Calculated properties

RPBE gives Rh (space group Fm-3m) (in tension along [100], other stresses relaxed) (remark: the same calculation in r2SCAN missed its lab check; in r2SCAN an instability sets in before the peak) an ideal tensile strength (first peak of the true stress) of 32.2 GPa.
DFT-PBEsol gives NiAl (space group Pm-3m, #221) (under [110] uniaxial tensile stress) (remark: the same calculation in r2SCAN missed its lab check; in r2SCAN an instability sets in before the peak) an ideal tensile strength (first peak of the true stress) of 26.0 GPa.
RPBE predicts that an ordered alloy with indium at a site fraction x = 1/2 on the gallium sublattice of GaN (space group P63mc, #186) (wurtzite phase, neutral GaInN2 cell with P3m1 symmetry, In ordered in complete (0001) layers, under uniaxial tensile stress along [0001]) (remark: not checked against measurements; earlier instabilities weren't tested) has an ideal tensile strength (first peak of the true stress) of 22.5 GPa, an engineering tensile strain at the peak stress of 13.8 % and a change in the ideal tensile strength from the pure host's of -13.7 %.
DFT-PBEsol predicts that InP (space group F-43m, #216) (under [111] uniaxial tensile stress) (remark: the same calculation in r2SCAN missed its lab check) has an ideal tensile strength (first peak of the true stress) of 12.5 GPa.
DFT-PBEsol gives an ordered alloy with Se on 1 of 16 Si sites in Si (space group Fd-3m) (neutral Si15Se cell of symmetry F-43m, in tension along [111], other stresses relaxed) (remark: not checked against measurements; earlier instabilities weren't tested) an ideal tensile strength (first peak of the true stress) of 15.1 GPa, an engineering tensile strain at the peak stress of 17.5 % and a change in the ideal tensile strength from the pure host's of -25.5 %.
HSE06 on r²SCAN geometries predicts that an ordered alloy with silicon at a site fraction x = 1/8 on the nitrogen sublattice of AlN (space group P63mc, #186) (hexagonal wurtzite, P3m1-symmetric Al8N7Si cell with no net charge, stretched along [0001], free of lateral and shear stress) (remark: not checked against measurements; earlier instabilities weren't tested) has an ideal tensile strength (estimated at r2SCAN's peak strain) of 25.2 GPa.
RPBE predicts that NbN (space group Fm-3m, #225) (under [111] uniaxial tensile stress) (remark: the same calculation in r2SCAN missed its lab check; in r2SCAN the structure is unstable, or nearly so, even before it's strained; another distortion may set in much earlier; earlier instabilities weren't tested) has an ideal tensile strength (first peak of the true stress) of 89.5 GPa.
RPBE predicts that C (space group Fd-3m, #227) (under [210] uniaxial tensile stress) (remark: the same calculation in r2SCAN missed its lab check; in r2SCAN an instability sets in before the peak) has an ideal tensile strength (first peak of the true stress) of 119.2 GPa.
DFT-r2SCAN predicts that an ordered alloy with zinc at a site fraction x = 1/8 on the gallium sublattice of GaAs (space group F-43m, #216) (electrically neutral F-43m cell of Ga7ZnAs8, tensile test along [111], fully relaxed apart from the imposed strain) (remark: not checked against measurements; earlier instabilities weren't tested) has an ideal tensile strength (first peak of the true stress) of 13.3 GPa, an engineering tensile strain at the peak stress of 16.5 % and a change in the ideal tensile strength from the pure host's of 1.6 %.
DFT-r2SCAN predicts that GaP (space group F-43m, #216) (under [111] uniaxial tensile stress) (remark: this method missed its lab check) has an ideal tensile strength (first peak of the true stress) of 16.3 GPa and a ratio of the ideal strength to the Young's modulus of 0.094.
DFT-r2SCAN gives the Σ3 (111)[1-10] symmetric tilt grain boundary in bcc Mo (tension normal to the boundary at 0 K, lateral lattice fixed, 30-site bicrystal, minimum width 4.5 Å, boundary spacing 14 Å, 450 eV cutoff) (remark: not checked against measurements; usually a few % past an instability) an ideal tensile strength (the highest normal stress) of 38.1 GPa.
DFT-r2SCAN gives TiN (space group Fm-3m, #225) (under [210] uniaxial tensile stress) (remark: this method missed its lab check; in r2SCAN an instability sets in before the peak) an ideal tensile strength (first peak of the true stress) of 37.5 GPa and a ratio of the ideal strength to the Young's modulus of 0.073.